First-principles data

crystal; space group; system; functional; calculated gap between filled and empty levels [eV]; net spin moment of the cell [μB]; largest spin moment on one atom [μB]
SiC2N4; Pn-3m; Mo substitutional on Si, 1-in-8 replacement; HSE06; 2.268; 2; 0.968